DFT results

Crystal & Space group & Case & Functional & Result \\
\hline
(010)-oriented Al$_2$Sc$_5$O$_2$ surface & Imma & - & r2SCAN & E$_{vac}$ − E$_F$ 3.0 eV \\
GaZn$_2$CuTe$_4$ & I$\bar{4}$2m & - & r2SCAN+rVV10, for one domain at 0 K & magnitude of the longitudinal piezoelectric coefficient d$_{33}$ along c 0.0 pC/N \\
CsBSe$_3$ & P2$_1$/c & - & r2SCAN+rVV10 & total magnetic moment per atom 0.0 μB/atom \\
Pd$_6$Te & R$\bar{3}$m & - & r2SCAN & mean atomic volume 16 A^3/atom \\
BaHgO2 & R-3m & (01-12) surface & r2SCAN & VBM depth below vacuum 4.6 eV \\
Fe5Al8 & I-43m & - & r2SCAN & mean atomic volume 13 A^3/atom \\
PbGa2O4 & Ama2 & - & r2SCAN & mass per unit volume 6.43 g/cm3; ΔE vs. competing phases 1 meV atom⁻¹; cohesive energy (E$_{coh}$) 4.68 eV/atom \\
In$_5$Zn & I4/mcm & - & r2SCAN & B$_0$ 44 GPa \\